First-principles data

- Ti2Ni2Sn in Cmmm, #65: r²SCAN theoretical band gap with spin-orbit coupling 0.00 eV
- Sc4Ni3Ir in Pmmm, #47, iridium-193 Mössbauer spectra: r²SCAN isomer shift against Ir metal (Ir) 1.84 mm/s